PBEsol gives Pd6AgAl2 (Fmmm) a ΔEf of -0.54 eV atom⁻¹. HSE06 predicts that a vanadium-for-hafnium substitution in HfTe3 (P21/m) (1 out of 8) has a near-Fermi-level density of states (DOS, window half-width ≈ 0.4 eV) of 0.216 states/eV per atom, a spin polarization ratio near the Fermi energy of -5.03 % and a largest local magnetic moment (spin contribution) of 2.098 μ_B.